Al₃Rh₂Ru in P4/mmm, No. 123, neutral ruthenium on the aluminum site (14-fold site), supercell of 24 atoms by r²SCAN+SOC → DOS near EF (about ±0.4 eV) 0.405 states/eV per atom
Pd₃Sc₃Mg₂ in P6₃/mcm, No. 193 by HSE06 → DOS near EF (about ±0.4 eV) 0.607 states/eV per atom